Calculated properties

the LaNbOP (100) surface (space group No. 129) (film 10.0 angstroms in thickness) was studied in HSE06, where its computed band gap equals 0.00 eV.

Within HSE06, RuSc6SeTe (space group No. 174) is found to have a density of states within about 0.4 eV of the Fermi level of 0.656 states/eV per atom.

Within r²SCAN, the (100) surface of Cu2ZnO3 (space group Pmmn) (3.9 Å film) is found to have a computed band gap of 0.29 eV.

A neutral Co-on-Pd antisite in CoO3Pd (space group No. 148) (40-atom supercell) was studied in r²SCAN, where its mean outward shift of the defect site's first shell of neighbours equals -0.045 Å and its largest shift of a host atom equals 0.068 Å.

Within MS0, a neutral Mg vacancy defect in CaLaMg2 (space group No. 225) (32 atoms per supercell, pure elements as reference) (remark: doubtful: it includes the strain energy of another functional's geometry) is found to have a formation energy of 1.08 eV.

Within HSE12s, the As2KORbSc2 (100) surface (space group No. 107) (film 4.3 angstroms in thickness) (remark: doubtful: it includes the strain energy of another functional's geometry) is found to have a surface energy of 0.70 J/m².

the IrNiY2 (100) surface (space group No. 11) (film 5.2 angstroms in thickness) was studied in PBEsol, where its work function equals 2.83 eV.

Within PBEsol, the AlPd6Sn2 (10-10) surface (space group No. 189) (film 18.2 angstroms in thickness) is found to have a density of states within about 0.2 eV of the Fermi level of 0.337 states/eV per atom.

Within r2SCAN+SOC, C2TaZr3 (space group No. 164) is found to have a volume of 16.3 Å³ per atom.

Pb replacing In in Cu5In (space group No. 189) (substitution level 1/6) was studied in r²SCAN, where its lattice constant a equals 4.633 Å, its lattice constant c equals 4.251 Å, its mean distance from the doped site to its 12 nearest neighbours equals 2.734 Å and its change in volume per atom equals 1.164 %.

Within LDA, C2GeSnTi4 (space group No. 187) is found to have a density of states within about 0.4 eV of the Fermi level of 0.450 states/eV per atom.

Within PBEsol, As replacing Te (5-fold site) in a sheet of InSbTe2 (substitution level 1/16) is found to have a work function of 4.03 eV.

Within WC, the Cu2Se2Sr (11-20) surface (space group No. 164) (film 10.3 angstroms in thickness) is found to have an electron affinity of 3.05 eV.

Within HSE06, a neutral Hg vacancy defect in CdGeHgSe4 (space group No. 82) (35 atoms per supercell, pure elements as reference) (remark: doubtful: it includes the strain energy of another functional's geometry) is found to have a formation energy of 2.51 eV.

Within PBEsol, Pb2S3Sn2Te (space group No. 123) is found to have a shear modulus (Hill average) of 29.91 GPa, a Young's modulus (Hill average) of 76.31 GPa, an elastic constant C11 of 143.6 GPa, an elastic constant C12 of 12.87 GPa, an elastic constant C13 of 13.02 GPa and an elastic constant C33 of 145.0 GPa.

AgMgZn2 (space group No. 119) was studied in PET-OMat-S (machine-learned potential), where its formation energy equals -0.11 eV per atom.